Simulation summary

[r²SCAN] substitutionally Si-doped Σ5 (210)[001] symmetric tilt GB in fcc Cu, areal density of 1 Si per 0.14 nm² of interface, extension normal to the interface at 0 K, in-plane cell vectors frozen, 30-site bicrystal, minimum width 3.6 Å, interfaces 12 Å apart, strain relative to the Si-free bicrystal length, tensile stress positive: normal stress at 0% strain = -0.9 GPa, normal stress at 3% strain = 5.1 GPa, normal stress at 6% strain = 10.1 GPa, normal stress at 9% strain = 14.1 GPa, normal stress at 12% strain = 16.5 GPa, normal stress at 13.5% strain = 17.2 GPa
[PBEsol] perfect crystal of L12 Al3Sc, T = 0 K, pulled ⊥ (210), fixed transverse lattice, no shear, minimal cell (no slip possible), σ > 0 in tension: normal stress at 0% strain = 0.0 GPa, normal stress at 3% strain = 4.9 GPa, normal stress at 6% strain = 8.7 GPa, normal stress at 9% strain = 10.9 GPa, normal stress at 12% strain = 12.6 GPa, normal stress at 15% strain = 13.9 GPa
[r²SCAN] fcc Al Σ7 (321)[-111] symmetric tilt GB with Bi substituted for Al, areal density of 1 Bi per 0.30 nm² of interface, extension normal to the interface at 0 K, in-plane cell vectors frozen, 52-site bicrystal, minimum width 4.9 Å, interfaces 14 Å apart, strain relative to the Bi-free bicrystal length, tensile stress positive (remark: a rearranged structure's, as it has already given way in part): normal stress at 24% strain = 4.8 GPa
[PBEsol] interstitial B at the Σ9 (221)[1-10] symmetric tilt grain boundary in CsCl-type NiAl, one B atom per 0.25 nm² of boundary, pulled along its normal at 0 K with the lateral lattice held, 56-site bicrystal 4.0 Å across at its narrowest with boundaries 14 Å apart, strain counted from the clean bicrystal's length, tension positive (remark: a lower structure of the boundary may exist; not fully relaxed; a rearranged structure's, as it has already given way in part): normal stress at 30% strain = 12.8 GPa
[r²SCAN] perfect crystal of hcp Ru, T = 0 K, pulled ⊥ (21-30), fixed transverse lattice, no shear, minimal cell (no slip possible), σ > 0 in tension: normal stress at 0% strain = 0.0 GPa, normal stress at 3% strain = 15.9 GPa, normal stress at 6% strain = 27.7 GPa, normal stress at 9% strain = 35.9 GPa, normal stress at 12% strain = 41.3 GPa, normal stress at 15% strain = 44.6 GPa